the reaction Ru(Me-amd)2(CO)2(g) + 17/2 O2(g) → Ru(s) + 6 CO2(g) + 4 HCN(g) + 7 H2O(g), Me-amd: N,N'-dimethylacetamidinate; rev-vdW-DF2 (remark: this method missed its lab check, putting depositions too far uphill); electronic reaction energy: -29.63 eV; reaction free energy with each gas at 1 bar (200 °C): -34.90 eV; reaction free energy with each gas at 1 bar (300 °C): -35.94 eV; reaction free energy with each gas at 1 bar (400 °C): -36.98 eV
the reaction Ni(CO)4(g) + Al(CH3)3(g) → NiAl(s) + 4 CO(g) + 3 CH3(g); optB88-vdW//rev-vdW-DF2 (remark: this method missed its lab check, putting depositions too far uphill); electronic reaction energy: 6.86 eV; reaction free energy with each gas at 1 bar (200 °C): 3.22 eV; reaction free energy with each gas at 1 bar (300 °C): 2.55 eV; reaction free energy with each gas at 1 bar (400 °C): 1.90 eV
reaction 1/2 [CoCl2]2(g) + 5/4 Si2H6(g) → CoSi2(s) + 1/2 SiCl4(g) + 15/4 H2(g); optB88-vdW//rev-vdW-DF2 (remark: this method missed its lab check, putting depositions too far uphill); electronic reaction energy: -3.80 eV; reaction free energy with each gas at 1 bar (200 °C): -4.81 eV; reaction free energy with each gas at 1 bar (300 °C): -4.99 eV; reaction free energy with each gas at 1 bar (400 °C): -5.17 eV
the reaction Cu(hfac)(cod)(g) + 3/2 [Al(N(CH3)2)3]2(g) + 7/2 H2(g) → CuAl2(s) + Al(N(CH3)2)2(hfac)(g) + cod(g) + 7 HN(CH3)2(g), cod: 1,5-cyclooctadiene, hfac: hexafluoroacetylacetonate; rev-vdW-DF2 (remark: this method missed its lab check, putting depositions too far uphill); electronic reaction energy: 2.12 eV; reaction free energy with each gas at 1 bar (200 °C): -0.60 eV; reaction free energy with each gas at 1 bar (300 °C): -1.26 eV; reaction free energy with each gas at 1 bar (400 °C): -1.90 eV
the reaction Cu(acac)2(g) + [Al(N(CH3)2)3]2(g) → Cu(s) + 2 Al(N(CH3)2)2(acac)(g) + 2 CH3NCH2(g) + H2(g), acac: acetylacetonate; RPBE//rev-vdW-DF2 (remark: this method missed its lab check, putting depositions too far uphill); electronic reaction energy: -1.10 eV; reaction free energy with each gas at 1 bar (200 °C): -3.87 eV; reaction free energy with each gas at 1 bar (300 °C): -4.37 eV; reaction free energy with each gas at 1 bar (400 °C): -4.86 eV
reaction Ir(acac)(CO)2(g) + 27/4 O2(g) → Ir(s) + 7 CO2(g) + 7/2 H2O(g), acac: acetylacetonate; rev-vdW-DF2 (remark: this method missed its lab check, putting depositions too far uphill); electronic reaction energy: -28.60 eV; reaction free energy with each gas at 1 bar (200 °C): -30.00 eV; reaction free energy with each gas at 1 bar (300 °C): -30.31 eV; reaction free energy with each gas at 1 bar (400 °C): -30.63 eV
the reaction Ni(acac)2(g) → Ni(s) + 9/2 C(s) + 2 CO2(g) + 7/2 CH4(g), acac: acetylacetonate; RPBE//rev-vdW-DF2 (remark: this method missed its lab check, putting depositions too far uphill); electronic reaction energy: -3.05 eV; reaction free energy with each gas at 1 bar (200 °C): -6.14 eV; reaction free energy with each gas at 1 bar (300 °C): -6.71 eV; reaction free energy with each gas at 1 bar (400 °C): -7.27 eV
reaction Ni(EtCp)2(g) + 39/5 H2(g) → Ni(s) + 28/5 C2H4(g) + 14/5 CH4(g); optB88-vdW//rev-vdW-DF2 (remark: this method missed its lab check, putting depositions too far uphill); electronic reaction energy: -2.09 eV; reaction free energy with each gas at 1 bar (200 °C): -1.84 eV; reaction free energy with each gas at 1 bar (300 °C): -1.99 eV; reaction free energy with each gas at 1 bar (400 °C): -2.10 eV